Computed values

Formula; Space group; System; Theory; Result
NbFeTe₄; P2/m, monoclinic; at 3 GPa; r²SCAN+rVV10; magnetization M 0.35 μB per atom
MnCaGeO₄; Pnma, orthorhombic; -; PBE+U; formation energy -2.57 eV/atom